crystal, case, theory, remark, Bader charge on B at the site of attack [e], Bader charge of the leaving oxygen [e]
BPSG with an atomic ratio B:P:Si = 3:2:14 (modeled as Si28B6P4O75), "reaction B-O + HF → B-F + H-O of one molecule with one B-O bond, at one 1.35 Å bond picked as typical, with the attacked B bonded to 3 O, and the leaving O to 1 B and 1 Si at an angle of 142° to the bond, before the molecule comes", r2SCAN+rVV10, the glass is a bond-switching model, 2.43, -1.62